Simulation summary

crystal, space group, case, theory, AMSET input static dielectric constant ε_0, effective polar optical phonon energy ħω_po [meV]
AuAlSnTe4, I-4, "temperature: 600, bands: hse06, carriers: holes, doping: 19", phonons at Γ and the response to a field (r2SCAN+rVV10), 14.3, 18